DFT results

We ran rev-vdW-DF2 on the cleavage of adsorbed SiHI2 into adsorbed SiHI and one I adatom on the Si-terminated (021) face of TiSi2 in the C49 structure (lattice constants ordered a < c < b) (remark: this method missed its lab check; the surface itself rearranges; the saddle has no imaginary mode on a rigid slab) and found that its activation energy from the adsorbed reactant is 0.09 eV. We ran optB88-vdW//rev-vdW-DF2 on the transfer of one hydrogen atom from adsorbed Mo(NH3)Cl to the Mo/N-terminated β-Mo2N(001) surface to leave adsorbed Mo(NH2)Cl (remark: the same calculation in rev-vdW-DF2 missed its lab check) and found that its activation energy from the adsorbed reactant is 0.67 eV. When the reaction CHCHCH* → C2H2* + CH* on Si-terminated IrSi(011) (axes b < a < c) is calculated with RPBE//rev-vdW-DF2, the activation energy from the adsorbed reactant is 2.03 eV. We ran optB88-vdW//rev-vdW-DF2 on the reaction Rh(CH3C(O)CHC(CH2)O)(C2H4)2* → Rh(C2H4)2* + CH3C(O)CHC(CH2)O* on Rh(211) (remark: the same calculation in rev-vdW-DF2 missed its lab check) and found that its activation energy from the adsorbed reactant is 0.87 eV.